Simulation summary

Compound; Symmetry; Functional; E_form [eV/atom]
YAgS2; P3m1; r²SCAN+D3(BJ)-ATM; -1.63